DFT-LDA run on Cs₂MgSnTe₄ (I4̄2m), Cs-site Ba, site fraction 1/8 finished: calculated widest gap near the Fermi level = 0.803 eV, calculated gap between filled and empty levels = 0.000 eV
PBEsol+D3(BJ) run on BiLuO₄(010) surface (C2/c), 5.5 Å slab finished: ionization energy = 6.8 eV
r²SCAN run on Mn (R-3m) finished: density of states within about 0.2 eV of the Fermi level = 1.302 states/eV per atom, mean Fermi velocity = 2.996 10⁵ m/s
r²SCAN run on UV2O6 (P-31m), neutral V vacancy, 27-atom cell finished: net spin moment of the cell = 7 μB, largest spin moment on one atom = 1.202 μB
DFT-LDA run on AlZn₃ (I4/mmm) finished: density of states within about 0.4 eV of the Fermi level = 0.320 states/eV per atom
r²SCAN run on chalcopyrite AgInS₂ (I4̄2d), In-site Al, site fraction 1/8 finished: lattice constant a = 5.877 Å, lattice constant c = 11.19 Å, mean distance from the doped site to its 4 nearest neighbours = 2.273 Å, change in volume per atom = -1.841 %
GGA-PBEsol run on Cl₆In₂Zr (C2/m) (remark: without LO-TO splitting) finished: highest zone-center phonon = 324 cm⁻¹
GGA-PBEsol run on HfP₂Sr (R3m), neutral Li at an interstitial site, 28-atom supercell finished: density of states within about 0.4 eV of the Fermi level = 0.220 states/eV per atom
r²SCAN run on Al₂Ir₃Mn (P4/mmm), neutral Al vacancy, 24-atom supercell finished: mean outward shift of the defect site's first shell of neighbours = -0.035 Å, largest shift of a host atom = 0.104 Å
GGA-PBEsol run on PdAu6Sn (P-6m2) finished: density of states within about 0.4 eV of the Fermi level = 0.325 states/eV per atom
PBEsol+DMFT run on Ni₂Pd₅(100) surface (I4/mmm), 4.0 Å slab finished: largest lasting moment of a d shell in the paramagnet = 0.811 μB, largest instantaneous moment of a d shell = 1.059 μB
rVV10 run on HfS₃SeTa (Pm), sheet, 1-layer-thick film finished: formation energy = -1.2 eV per atom
r²SCAN run on ordered Hg₀.₄Zn₀.₆Te(010) surface (Cm), 6.6 Å slab finished: electron affinity = 3.7 eV
PBE0 run on C₅Si₃Ti₂ (Imm2), neutral C vacancy (next to 1 Si and 3 Ti), 50-atom supercell finished: calculated widest gap near the Fermi level = 1.033 eV
r²SCAN run on ordered CdSe₀.₃₇₅Te₀.₆₂₅ (Cm), Cd-site Hg (site 5 of 5), site fraction 1/16 finished: calculated widest gap near the Fermi level = 0.877 eV, calculated gap between filled and empty levels = 0.877 eV
r²SCAN run on ordered Ge₀.₅Si₀.₅O₂ (P4̄2₁m), neutral Ge antisite on the Si site, 24-atom supercell finished: calculated widest gap near the Fermi level = 3.819 eV, calculated gap between filled and empty levels = 3.819 eV